Calculations on ordered K₁.₅Li₀.₅ZrTe₃ (C2/m) with r2SCAN+rVV10 yield an occupied Te 5p band center relative to the valence band maximum of -2.03 eV.

Calculations on KBa₂NpS₅ (Immm) with r2SCAN+rVV10 yield an occupied Np 5f band center relative to the valence band maximum of -1.38 eV, a S 3p electron count per atom (filled states) of 4.9 and an occupied S 3p band center relative to the valence band maximum of -2.04 eV.

With r2SCAN+rVV10, we obtain for Cs₂NaTlAs₂ (Ibam) an occupied As 4s band center relative to the valence band maximum of -9.56 eV, an As 4p electron count per atom (filled states) of 4.2 and an occupied As 4p band center relative to the valence band maximum of -1.24 eV.

Calculations on BaAuCmSe₃ (Cmcm) with r2SCAN+rVV10 yield an ε_5f − E_VBM (Cm, occupied states) of -3.01 eV, a Se 4p electron count per atom (filled states) of 4.8 and an occupied Se 4p band center relative to the valence band maximum of -2.53 eV.

Calculations on BaLuCuS₃ (Cmcm) with r2SCAN meta-GGA yield an occupied Cu 3d band center relative to the valence band maximum of -1.87 eV, a S 3p electron count per atom (filled states) of 5.0 and an occupied S 3p band center relative to the valence band maximum of -3.01 eV.

Calculations on Tl₅At₂Cl₃ (C2/m) with r2SCAN+rVV10 yield an occupied Cl 3p band center relative to the valence band maximum of -2.59 eV.

Calculations on BiTe₂ (C2/m) with r2SCAN+rVV10 yield an occupied Te 5p band center relative to the valence band maximum of -2.58 eV.

With r2SCAN+rVV10, we obtain for Cs₂CeHgCl₆ (Pmmn) an occupied Hg 5d band center relative to the valence band maximum of -4.31 eV, a Cl 3p electron count per atom (filled states) of 5.4 and an occupied Cl 3p band center relative to the valence band maximum of -2.58 eV.

Calculations on Tl₂CuVS₄ (Fddd) with r2SCAN+rVV10 yield an occupied V 3d band center relative to the valence band maximum of -2.66 eV, a S 3p electron count per atom (filled states) of 4.6 and an occupied S 3p band center relative to the valence band maximum of -2.65 eV.

With r2SCAN meta-GGA, we obtain for SrLuAgS₃ (C2/m) an occupied S 3p band center relative to the valence band maximum of -2.91 eV.

Calculations on BaLaAuSe₃ (Cmcm) with r2SCAN+rVV10 yield an occupied Au 5d band center relative to the valence band maximum of -3.62 eV, a Se 4p electron count per atom (filled states) of 4.9 and an occupied Se 4p band center relative to the valence band maximum of -2.25 eV.

Calculations on RbSnS4 (P21/c) with r2SCAN+rVV10 yield an occupied S 3p band center relative to the valence band maximum of -2.71 eV.

With r2SCAN+rVV10, we obtain for MnInSn₂S₅ (P2₁) an occupied Sn 5s band center relative to the valence band maximum of -6.11 eV, a Sn 5p electron count per atom (filled states) of 1.8, a S 3p electron count per atom (filled states) of 4.6 and an occupied S 3p band center relative to the valence band maximum of -3.16 eV.

With r2SCAN+rVV10, we obtain for Ag₃InZrTe₄ (P4̄3m) an occupied Zr 4d band center relative to the valence band maximum of -2.18 eV, a Te 5s electron count per atom (filled states) of 1.8, an occupied Te 5s band center relative to the valence band maximum of -11.00 eV, a Te 5p electron count per atom (filled states) of 4.5 and an occupied Te 5p band center relative to the valence band maximum of -2.47 eV.

With r2SCAN+rVV10, we obtain for KLiCe2Se4 (Cmcm) an occupied Se 4p band center relative to the valence band maximum of -2.68 eV.

With r2SCAN+rVV10, we obtain for Rb₄Bi₃SbSe₈ (R3̄m) an occupied Sb 5s band center relative to the valence band maximum of -7.76 eV, a Sb 5p electron count per atom (filled states) of 2.3, a Se 4p electron count per atom (filled states) of 4.8 and an occupied Se 4p band center relative to the valence band maximum of -1.83 eV.

Calculations on Tl₂NiPd₃Se₆ (P3̄m1) with r2SCAN meta-GGA yield an occupied Pd 4d band center relative to the valence band maximum of -3.15 eV, a Se 4p electron count per atom (filled states) of 4.4 and an occupied Se 4p band center relative to the valence band maximum of -3.17 eV.

With r2SCAN+rVV10, we obtain for RbSnICl2 (P21/m) an occupied I 5p band center relative to the valence band maximum of -1.52 eV, a Cl 3p electron count per atom (filled states) of 5.5 and an occupied Cl 3p band center relative to the valence band maximum of -2.70 eV.

Calculations on Sr₂GaSiP (P2₁/m) with r2SCAN+rVV10 yield an occupied P 3p band center relative to the valence band maximum of -2.09 eV.

Calculations on K₄Sc₃UTe₈ (R3̄m) with r2SCAN+rVV10 yield an occupied U 5f band center relative to the valence band maximum of -0.22 eV, a Te 5s electron count per atom (filled states) of 1.7, an occupied Te 5s band center relative to the valence band maximum of -11.37 eV, a Te 5p electron count per atom (filled states) of 4.8 and an occupied Te 5p band center relative to the valence band maximum of -2.98 eV.

Calculations on Rb₂CaCeS₄ (P2/m) with r2SCAN+rVV10 yield an occupied S 3p band center relative to the valence band maximum of -1.18 eV.

With r2SCAN+rVV10, we obtain for Cs2Pt3US6 (Fmmm) an occupied U 5f band center relative to the valence band maximum of -0.82 eV, a S 3p electron count per atom (filled states) of 4.6 and an occupied S 3p band center relative to the valence band maximum of -3.64 eV.

Calculations on Rb₃Pb₂Br₃Cl₄ (Imm2) with r2SCAN+rVV10 yield an occupied Br 4p band center relative to the valence band maximum of -2.10 eV, a Cl 3p electron count per atom (filled states) of 5.6 and an occupied Cl 3p band center relative to the valence band maximum of -2.15 eV.

With r2SCAN+rVV10, we obtain for KSbS₂ (C2/c) an occupied S 3p band center relative to the valence band maximum of -2.20 eV.